At the r2SCAN with HSE06 band edges level, the AlGaAs2(110)/beryllium interface (remark: this method failed a lab check: a barrier's change between two contacts on one III–V crystal; this method failed a lab check: a barrier's change between two nitrides or other such compounds on Si or Ge) shows an E_c − E_F at the interface of 0.642 eV and an E_F − E_v at the interface of 1.10 eV.
According to r2SCAN+rVV10 with HSE06 band edges, cubic TiIr3(110) on cubic gallium arsenide (110) (remark: this method failed a lab check: a barrier's change between two metals on one substrate) has an E_c − E_F at the interface of 0.707 eV and an E_F − E_v at the interface of 0.599 eV.
According to r2SCAN+rVV10 with HSE06 band edges, ilmenite-type magnesium titanate (10−14) with a thallium(0001) overlayer has an E_c − E_F at the interface of 0.847 eV.
According to r2SCAN+rVV10 with HSE06 band edges, body-centered cubic niobium(110) on α-GaF3(10-14) (remark: this method failed a lab check: a barrier's change between two metals on one substrate) has an E_c − E_F at the interface of 1.76 eV and an E_F − E_v at the interface of 6.01 eV.
According to r2SCAN+rVV10 with HSE06 band edges, tetragonal yttrium disilicide (001) on layered perovskite Ca3Ti2O7(100) (remark: this method failed a lab check: a barrier's change between two metals on one substrate) has an E_c − E_F at the interface of 0.218 eV and an E_F − E_v at the interface of 3.81 eV.
Measurements on Mg on Si find a Schottky barrier for electrons of 0.4 eV (300 K) and a Schottky barrier for holes of 0.56 eV (single crystal, (111) face, p-type, C-V). According to r2SCAN with HSE06 band edges, the silicon(110)/magnesium interface (remark: this method failed a lab check: a barrier's change between two contacts on one III–V crystal; this method failed a lab check: a barrier's change between two nitrides or other such compounds on Si or Ge) has an E_c − E_F at the interface of 0.478 eV and an E_F − E_v at the interface of 0.641 eV.
At the r2SCAN with hybrid band edges level, amorphous Hf2Tm2O7 on GaN (remark: a learned potential made the glass; this method failed a lab check: barrier for electrons; 4f levels left out) shows a conduction band offset (CBO, the insulator relative to the semiconductor) of 1.66 eV.
At the r2SCAN+rVV10 with HSE06 band edges level, hexagonal magnesium(0001) on antifluorite potassium telluride (111) (remark: this method failed a lab check: a barrier's change between two metals on one substrate) shows an E_c − E_F at the interface of 1.43 eV and an E_F − E_v at the interface of 1.35 eV.
According to r2SCAN+rVV10 with HSE06 band edges, cubic tantalum carbide (100) on zinc-blende silver iodide (100), lattice match 2 (remark: this method failed a lab check: a barrier's change between two metals on one substrate) has an E_c − E_F at the interface of 0.742 eV and an E_F − E_v at the interface of 1.53 eV.
At the r2SCAN+rVV10 with HSE06 band edges level, hexagonal Yb3Si5(10-10) on cubic iron monosilicide (100) (remark: this method failed a lab check: a barrier's change between two metals on one substrate) shows an E_c − E_F at the interface of 0.788 eV and an E_F − E_v at the interface of 0.667 eV.
According to r2SCAN+rVV10 with HSE06 band edges, alumina(100) (β-gallia type) with a thallium(0001) overlayer has an E_c − E_F at the interface of 2.02 eV.
According to r2SCAN with HSE06 band edges, the germanium(100)/gadolinium disilicide interface (remark: 4f levels left out) has an E_c − E_F at the interface of 0.271 eV and an E_F − E_v at the interface of 0.382 eV.